Q: What does r2SCAN give for the strontium yttrium oxide Sr2Y2O5 [Cmcm, no. 63]?
A: The net magnetic moment is 0.0 μB per atom.